DFT results

monoclinic Br2 Ce1 Cl6 Tl3 (No. 10) | r²SCAN+rVV10 | shortest Tl–Br distance: 2.53 Å | shortest Ce–Cl distance: 2.59 Å | shortest Tl–Cl distance: 2.83 Å
monoclinic C₄H₆N₄O (No. 14) | r²SCAN+rVV10 | shortest H–N distance: 1.01 Å | shortest C–N distance: 1.16 Å | shortest C–O distance: 1.27 Å | first-neighbor distance r(C–C): 1.39 Å
orthorhombic Mo1 Ni5 Pt6 (No. 71) | r²SCAN | shortest Ni–Pt distance: 2.61 Å | shortest Mo–Ni distance: 2.65 Å
ScAgSi (Pnma) | r²SCAN | shortest Ag–Si distance: 2.55 Å | shortest Sc–Si distance: 2.78 Å
monoclinic Mn1 Nb1 O6 V1 (No. 8) | r²SCAN+U | shortest V–O distance: 1.66 Å | shortest Nb–O distance: 1.82 Å | shortest Mn–O distance: 2.07 Å
tetragonal Al4 Au1 Ba2 Si3 (No. 115) | r²SCAN | shortest Al–Si distance: 2.61 Å | shortest Au–Al distance: 2.61 Å | shortest Ba–Au distance: 3.46 Å
monoclinic As1 H1 Rb4 (No. 15) | r²SCAN+rVV10 | shortest Rb–H distance: 3.04 Å | shortest Rb–As distance: 3.41 Å
hexagonal In2 Rh1 Y6 (No. 189) | r²SCAN | shortest Y–Rh distance: 2.84 Å | shortest Y–In distance: 3.28 Å
Yb2CoOsO6 (P-1) | r²SCAN+U | shortest Os–O distance: 1.96 Å | shortest Co–O distance: 2.03 Å | shortest Yb–O distance: 2.24 Å
Zr3SnB (Cmcm) | r²SCAN | shortest Zr–B distance: 2.38 Å | shortest Zr–Sn distance: 3.01 Å
triclinic Cd1 Hg2 O6 Se1 (No. 2) | r²SCAN | shortest Se–O distance: 1.63 Å | shortest Hg–O distance: 2.01 Å | shortest Cd–O distance: 2.25 Å
monoclinic La1 O1 Sb1 (No. 12) | r²SCAN | shortest La–O distance: 2.41 Å | first-neighbor distance r(Sb–Sb): 2.89 Å
hexagonal Al3 Co1 Ir2 Zr3 (No. 189) | r²SCAN | shortest Co–Al distance: 2.46 Å | shortest Ir–Al distance: 2.72 Å | shortest Zr–Ir distance: 2.77 Å
tetragonal In1 Zn11 (No. 141) | r²SCAN | first-neighbor distance r(Zn–Zn): 2.54 Å | shortest Zn–In distance: 3.25 Å
Ba8H2As4O (I4/mmm) | r²SCAN+rVV10 | shortest Ba–O distance: 2.53 Å | shortest Ba–H distance: 2.56 Å | shortest Ba–As distance: 3.26 Å | shortest H–As distance: 3.29 Å
TaV2Ga2 (C2/m) | r²SCAN | shortest V–Ga distance: 2.63 Å | shortest Ta–V distance: 2.66 Å